First-principles data

At the r²SCAN+rVV10 level, CH<sub>6</sub>Cl<sub>5</sub>Hg<sub>2</sub>N<sub>3</sub> (C222<sub>1</sub>) shows an electrons per atom (filled shells, H 1s) of 0.5, a band centre from the valence band top (filled shells, H 1s) of -7.29 eV, an electrons per atom (filled shells, Cl 3p) of 5.6 and a band centre from the valence band top (filled shells, Cl 3p) of -1.66 eV.
According to r2SCAN, YbPd<sub>2</sub>Ge<sub>2</sub> (ytterbium palladium germanide) (I4/mmm) has an electrons per atom (filled shells, Ge 4s) of 1.3, a band centre from the Fermi level (filled shells, Ge 4s) of -9.28 eV, an electrons per atom (filled shells, Ge 4p) of 2.8 and a band centre from the Fermi level (filled shells, Ge 4p) of -3.49 eV.